DFT results

Formula & System & Method & Remark & Nuclear quadrupole coupling constant C_Q of ¹⁷O [MHz] & Electric-field-gradient (EFG) asymmetry η \\
\hline
amorphous InGaZnO4 of low density (5.24 g/cm³) & O atom (bonded to 1 Ga and 2 Zn; 2.99 Å from the defect) at an O vacancy holding one H (charge +1; as H on metal; the missing O was bonded to 2 Ga and 1 Zn; nearest metals Ga at 1.7 Å, Ga at 1.8 Å, Zn at 3.4 Å, Ga at 3.9 Å and In at 3.9 Å) & r²SCAN & such values missed their lab check; a learned potential made the glass & 4.67 & 0.47 \\